Calculated properties

Within r²SCAN+U, Sr4CrOsTc2O12 (P4/m) is found to have a magnetic moment per atom of 0.0 Bohr magnetons per atom.